Ba6PdPtAu2 [R3] was studied in r2SCAN meta-GGA, where its stiffness matrix element C11 equals 34.4 GPa, its stiffness matrix element C12 equals 17.6 GPa, its stiffness matrix element C13 equals 18.1 GPa, its stiffness matrix element C33 equals 36.4 GPa, its stiffness matrix element C44 equals 11.9 GPa and its stiffness matrix element C14 equals -0.7 GPa.

Within r2SCAN meta-GGA, Mg3In3Sn2 [Pmmm] is found to have an absorption cross section per unit volume of a small sphere in water from 400 to 700 nm of 6.0 μm²/μm³ and an absorption cross section per unit volume of a small sphere in water from 700 to 1350 nm of 1.6 μm²/μm³.